NiLa<sub>2</sub>O<sub>3</sub>F<sub>2</sub> [Cccm], paired La-on-Ni and Ni-on-La antisites, charge: 0 by r2SCAN+U (remark: ends as another defect, in which an exchanged atom lies far from the site that it was given) => close anti-site pair energy 3.05 eV
BaSn2 [P-3m1], neutral Sn vacancy, Sn-rich by r²SCAN => unrelaxed formation energy E<sub>f</sub> 1.78 eV, net moment change 0.0 μB
WCu<sub>2</sub>S<sub>4</sub> [I-42m] by r2SCAN+rVV10 => monolayer electron affinity 4.10 eV, layer thickness between outermost atomic planes 2.58 Å, relaxation strain of the exfoliated layer 0.0 %, bulk layer spacing d 5.06 Å, distance of closest approach between atoms of different layers 3.67 Å
USbTe [P4/nmm] by r2SCAN+rVV10 => heat of formation -0.92 eV per atom
V<sub>2</sub>Bi<sub>4</sub>O<sub>11</sub> [P-1], nitrogen incorporated on the oxygen sublattice (N<sub>O</sub>), 1a (0, 0, 0) by r2SCAN with HSE06 band edges => unpaired-spin count for q = +3 0.00, unpaired-spin count for q = +2 1, unpaired-spin count for q = +1 0.00, unpaired-spin count for q = -1 0.00
Sc<sub>2</sub>SbSe [Pnma], (100) surface, SbSe termination above Sc by r²SCAN => WF 4.18 eV
BaB<sub>2</sub>Se<sub>4</sub> [Cc] by r2SCAN+rVV10 with HSE06 band edges => n-type doping limit below the CBM 1.11 eV
BeCdS<sub>2</sub> [Pna2<sub>1</sub>], indium incorporated on the cadmium sublattice (In<sub>Cd</sub>) by HSE => trap level E<sub>t</sub> − E<sub>v</sub> (0/1+) 2.91 eV, trap depth E<sub>c</sub> − E<sub>t</sub> (0/1+) 0.69 eV, trap level E<sub>t</sub> − E<sub>v</sub> (1-/0) 2.97 eV, trap depth E<sub>c</sub> − E<sub>t</sub> (1-/0) 0.62 eV
α-quartz SiO<sub>2</sub> [P3<sub>2</sub>21], pair made of boron incorporated on the silicon sublattice and magnesium incorporated on the silicon sublattice (B<sub>Si</sub>–Mg<sub>Si</sub>) by HSE (remark: the host may rearrange around B_Si–Mg_Si(+2)) => metastable trap level E<sub>t</sub> − E<sub>v</sub> (1+/2+) 0.40 eV, metastable trap depth E<sub>c</sub> − E<sub>t</sub> (1+/2+) 7.38 eV
ordered Hg<sub>0.25</sub>Zn<sub>0.75</sub>Te [Pmn2<sub>1</sub>], tellurium interstitial (Te<sub>i</sub>) by HSE => trap level E<sub>t</sub> − E<sub>v</sub> (1+/2+) 0.10 eV, trap depth E<sub>c</sub> − E<sub>t</sub> (1+/2+) 1.55 eV, trap level E<sub>t</sub> − E<sub>v</sub> (0/1+) 0.37 eV, trap depth E<sub>c</sub> − E<sub>t</sub> (0/1+) 1.27 eV
InP, pair made of oxygen incorporated on the phosphorus sublattice and silicon incorporated on the indium sublattice (O<sub>P</sub>–Si<sub>In</sub>) by HSE => binding energy (O<sub>P</sub><sup>1+</sup> + Si<sub>In</sub><sup>1+</sup> ⇌ (O<sub>P</sub>–Si<sub>In</sub>)<sup>2+</sup>, > 0 is attractive) 0.28 eV, binding energy (O<sub>P</sub><sup>0</sup> + Si<sub>In</sub><sup>1+</sup> + e⁻ ⇌ (O<sub>P</sub>–Si<sub>In</sub>)<sup>0</sup>, > 0 is attractive) 1.18 eV
ThS<sub>2</sub>Br<sub>2</sub> [P-1] by r2SCAN+rVV10 => heat of formation -1.67 eV per atom
fcc Sn, (100) surface, Sn termination above Sn by r²SCAN => WF 4.19 eV; vs measured: Sn (I41/amd): work function = 4.4 eV ((100) face)
alpha-ZrSi, (001) surface, ZrSi termination above ZrSi by r²SCAN => displacement of surface silicon atoms away from the middle of the slab -0.03 Å, displacement of surface zirconium atoms away from the middle of the slab -0.13 Å
MgCuP [Pnma], interstitial Cu by DD-RSH-CAM => trap level E<sub>t</sub> − E<sub>v</sub> (0/1+) 0.50 eV, trap depth E<sub>c</sub> − E<sub>t</sub> (0/1+) 0.00 eV
chalcopyrite ZnSiAs<sub>2</sub>, chromium incorporated on the zinc sublattice (Cr<sub>Zn</sub>), defect formation energy minimized over growth conditions by r2SCAN with HSE06 band edges => defect formation energy ΔH<sub>D</sub>,q (q = +2, E<sub>F</sub> = E<sub>V</sub>) 1.19 eV, defect formation energy ΔH<sub>D</sub>,q (q = +1, E<sub>F</sub> = E<sub>V</sub>) 0.73 eV, defect formation energy ΔH<sub>D</sub>,q (q = 0, E<sub>F</sub> = E<sub>V</sub>) 1.08 eV, defect formation energy ΔH<sub>D</sub>,q (q = -1, E<sub>F</sub> = E<sub>V</sub>) 2.14 eV
Ag<sub>2</sub>GeO<sub>3</sub> [Cmc2<sub>1</sub>], (100) surface, AgO termination above GeO by r²SCAN => mean tensile surface stress (τ<sub>11</sub> + τ<sub>22</sub>)/2 -1.3 N/m
lithiotantite (Ta<sub>3</sub>LiO<sub>8</sub>), (10-1) surface, O termination above 2 O and O, from the bulk band edges by HSE => conduction band minimum below the vacuum level 4.76 eV
Al<sub>5</sub>AgSe<sub>8</sub> [P-42m], (001) surface, a half-occupied layer of Ag termination above 2 Se, from the bulk band edges by r2SCAN+rVV10 => ionization energy 5.32 eV
In<sub>2</sub>BaTe<sub>2</sub>S<sub>2</sub> [Cccm], (011) surface, Te termination above S, from the bulk band edges by r2SCAN+rVV10 => ionization energy 5.94 eV
BaOHBr [Pnma], nitrogen incorporated on the oxygen sublattice (N<sub>O</sub>) by r2SCAN with HSE06 band edges => ZPL energy for hole capture by the -1 charge state 3.26 eV, relaxation energy E<sub>rel</sub> (hole capture, initial charge -1) 1.07 eV, mean phonon energy E<sub>ph</sub> for capture of a hole by the -1 charge state 27 meV, S (Huang–Rhys, lower bound) for h⁺ capture at q = -1 39.5, classical activation energy for non-radiative capture of a hole by the defect with charge -1 1.12 eV, PL peak position for radiative hole capture by the -1 charge state 2.19 eV
In<sub>2</sub>RhBa [Cmcm], (001) surface, In termination above BaRh by r²SCAN => WF 3.70 eV
Rh<sub>3</sub>W [P6<sub>3</sub>/mmc], (10-10) surface, 2 Rh termination above WRh by r²SCAN => surface energy per unit area 2.60 J/m^2
AgCd2AlSe4 [I-42m], (110) surface, ending in Se over 2 Cd and, on the other side, ending in AgAlSe2 over Se by r2SCAN+rVV10 => mean specific surface energy 0.52 J/m^2, mean tensile surface stress averaged over in-plane directions 0.5 N/m